First-principles data

La2Ag3Zn in Pmm2, orthorhombic
functional: r²SCAN
plasma frequency: 3.85 eV
rms Fermi velocity: 4.55 ×10⁵ m/s
resistivity times mean free path: 16.8 ×10⁻¹⁶ Ω m²
lowest plasma frequency: 3.56 eV
highest plasma frequency: 4.34 eV
resistivity times mean free path along best axis: 13.9 ×10⁻¹⁶ Ω m²

Y5Mg4Pt2 in Pbam, orthorhombic
functional: r²SCAN
plasma frequency: 2.32 eV
rms Fermi velocity: 2.38 ×10⁵ m/s
resistivity times mean free path: 23.7 ×10⁻¹⁶ Ω m²
lowest plasma frequency: 1.82 eV
highest plasma frequency: 2.86 eV
resistivity times mean free path along best axis: 18.0 ×10⁻¹⁶ Ω m²

Sc4CuAu2Ga in R-3m, rhombohedral
functional: r²SCAN
plasma frequency: 4.62 eV
rms Fermi velocity: 5.06 ×10⁵ m/s
resistivity times mean free path: 12.3 ×10⁻¹⁶ Ω m²
lowest plasma frequency: 4.52 eV
highest plasma frequency: 4.66 eV
resistivity times mean free path along best axis: 12.0 ×10⁻¹⁶ Ω m²

Y3Ga3AlGe2 in P-62m
functional: r²SCAN
plasma frequency: 2.36 eV
rms Fermi velocity: 3.66 ×10⁵ m/s
resistivity times mean free path: 36.7 ×10⁻¹⁶ Ω m²
lowest plasma frequency: 2.34 eV
highest plasma frequency: 2.40 eV
resistivity times mean free path along best axis: 36.1 ×10⁻¹⁶ Ω m²

Mg3NiIn3Ge2 in P-62m, hexagonal
functional: r²SCAN
plasma frequency: 4.15 eV
rms Fermi velocity: 8.38 ×10⁵ m/s
resistivity times mean free path: 26.7 ×10⁻¹⁶ Ω m²
lowest plasma frequency: 3.13 eV
highest plasma frequency: 5.66 eV
resistivity times mean free path along best axis: 15.8 ×10⁻¹⁶ Ω m²

Ni6CuZn2 in C2/m
functional: r²SCAN
plasma frequency: 4.47 eV
rms Fermi velocity: 3.47 ×10⁵ m/s
resistivity times mean free path: 11.3 ×10⁻¹⁶ Ω m²
lowest plasma frequency: 4.09 eV
highest plasma frequency: 4.92 eV
resistivity times mean free path along best axis: 9.69 ×10⁻¹⁶ Ω m²

ZrNbSb in Pnma, orthorhombic
functional: r²SCAN
plasma frequency: 2.88 eV
rms Fermi velocity: 3.74 ×10⁵ m/s
resistivity times mean free path: 23.9 ×10⁻¹⁶ Ω m²
lowest plasma frequency: 2.53 eV
highest plasma frequency: 3.10 eV
resistivity times mean free path along best axis: 20.9 ×10⁻¹⁶ Ω m²

Sc6GeS5 in C2/m, monoclinic
functional: r²SCAN
plasma frequency: 4.81 eV
rms Fermi velocity: 5.98 ×10⁵ m/s
resistivity times mean free path: 13.5 ×10⁻¹⁶ Ω m²
lowest plasma frequency: 4.66 eV
highest plasma frequency: 5.01 eV
resistivity times mean free path along best axis: 12.6 ×10⁻¹⁶ Ω m²

La6PdSe5 in C2/m, monoclinic
functional: r²SCAN+rVV10
plasma frequency: 1.79 eV
rms Fermi velocity: 2.77 ×10⁵ m/s
resistivity times mean free path: 44.8 ×10⁻¹⁶ Ω m²
lowest plasma frequency: 1.64 eV
highest plasma frequency: 1.95 eV
resistivity times mean free path along best axis: 37.9 ×10⁻¹⁶ Ω m²

C14 Nb2Co3Si
functional: r²SCAN
plasma frequency: 2.41 eV
rms Fermi velocity: 1.69 ×10⁵ m/s
resistivity times mean free path: 15.8 ×10⁻¹⁶ Ω m²
lowest plasma frequency: 2.28 eV
highest plasma frequency: 2.65 eV
resistivity times mean free path along best axis: 13.0 ×10⁻¹⁶ Ω m²

YMg3Ag2 in P6/mmm
functional: r²SCAN
plasma frequency: 4.38 eV
rms Fermi velocity: 5.28 ×10⁵ m/s
resistivity times mean free path: 15.6 ×10⁻¹⁶ Ω m²
lowest plasma frequency: 3.72 eV
highest plasma frequency: 5.46 eV
resistivity times mean free path along best axis: 10.6 ×10⁻¹⁶ Ω m²

LaPd4Zn8 in I4/mmm, tetragonal
functional: r²SCAN
plasma frequency: 4.81 eV
rms Fermi velocity: 5.61 ×10⁵ m/s
resistivity times mean free path: 12.9 ×10⁻¹⁶ Ω m²
lowest plasma frequency: 3.36 eV
highest plasma frequency: 5.39 eV
resistivity times mean free path along best axis: 10.7 ×10⁻¹⁶ Ω m²